DFT results

1. Ru₂CoNi₂Al₅(110) surface [P4mm, no. 99], 8.3 Å thick film: rev-vdW-DF2 work function φ 5.04 eV